A missing O atom (v(O)) in α-aluminium oxide (charge +1, spin 1/2, about C2 symmetry, nucleus: O with 4 Al at 1.83 to 2.02 Å, 3.48 Å from the atom with the most spin, mean of 2 alike) was studied in PBEsol on HSE06 geometries, where its isotropic ¹⁷O hyperfine constant A_iso equals -11.1 MHz, its ¹⁷O axial hyperfine parameter b with A∥ = a + 2b equals -2.29 MHz, its quadrupolar coupling constant χ of oxygen-17 equals 2.13 MHz and its net spin within the atom's Voronoi cell equals 0.024 electrons.

An O interstitial (O(i)) in orthorhombic hafnium dioxide in Pca2_1 (charge +1, spin 1/2, about C1 symmetry, nucleus: O with 3 Hf at 2.04 to 2.17 Å, 2.43 Å from the atom with the most spin) was studied in PBEsol on HSE06 geometries (remark: this charge is never the stable one; the electron may be partly the host's own), where its isotropic ¹⁷O hyperfine constant A_iso equals -4.22 MHz, its ¹⁷O axial hyperfine parameter b with A∥ = a + 2b equals -12.0 MHz, its quadrupolar coupling constant χ of oxygen-17 equals 1.01 MHz and its net spin within the atom's Voronoi cell equals 0.076 electrons.

An As–B defect pair (As(Si)–B(Si)) in alpha-quartz silicon dioxide in P3_221 (charge +1, spin 1/2, about C1 symmetry, nucleus: O with 2 Si at 1.61 to 1.63 Å, 4.72 Å from the atom with the most spin) was studied in PBEsol on HSE06 geometries (remark: HSE06, which gave the structure, may spread the hole too far), where its isotropic ¹⁷O hyperfine constant A_iso equals -5.13 MHz, its ¹⁷O axial hyperfine parameter b with A∥ = a + 2b equals -3.09 MHz, its quadrupolar coupling constant χ of oxygen-17 equals -5.23 MHz and its net spin within the atom's Voronoi cell equals 0.019 electrons.

Zr-site Fe (Fe(Zr)) in monoclinic zirconium oxide (charge -1, spin 5/2, about C1 symmetry, nucleus: O with 3 Zr at 2.13 to 2.24 Å and 1 Fe at 2.17 Å, 2.17 Å from the atom with the most spin) was studied in DD-PBE0 on HSE06 geometries, where its isotropic ¹⁷O hyperfine constant A_iso equals -8.01 MHz, its ¹⁷O axial hyperfine parameter b with A∥ = a + 2b equals -2.61 MHz, its quadrupolar coupling constant χ of oxygen-17 equals -1.00 MHz and its net spin within the atom's Voronoi cell equals 0.080 electrons.